DFT results

mBJ predicts that hexagonal-diamond Ge (space group P6₃/mmc, no. 194) (+2.4% (0001) biaxial strain) has a theoretical band gap of 0.0 eV.

HSE gives TiGaAl (space group P-6m2) (on the lattice of ScGaAl) a theoretical band gap of 0.0 eV.

HSE predicts that Ga₃AlSb₃As (space group Cm, no. 8) has a theoretical band gap of 0.5 eV.

r²SCAN+SOC predicts that YTi2InC (space group P4/mmm) (on the lattice of ScTi2InC) has a theoretical band gap of 0.0 eV.

HSE predicts that Na₂ZrO₃ (space group C2/c, no. 15) has a theoretical band gap of 5.3 eV.

HSE gives FrPtCl5F (space group Cm) a theoretical band gap of 0.0 eV.

PBE0 gives MgCd₂S₂Te (space group Imm2, no. 44) a theoretical band gap of 2.7 eV.

HSE predicts that chalcopyrite ZnGeSb2 (space group I-42d) has a theoretical band gap of 0.5 eV.

r²SCAN predicts that rock salt AlN ((001) biaxial strain, ε∥ = +2.4%, ε⊥ = 0) has a theoretical band gap of 4.9 eV. Experimentally, unstrained AlN (hexagonal) has a band gap of 6.2 eV (300 K, direct).

HSE predicts that MgZn2S3 (space group Imm2) (on the lattice of MgZn2Se3) has a theoretical band gap of 3.0 eV.

GGA-PBEsol gives Mg₃HgS₃Te (space group Pmm2, no. 25) a theoretical band gap of 0.8 eV.

GGA-PBEsol gives MnTe₅ (space group P2/m, no. 10) a theoretical band gap of 0.0 eV.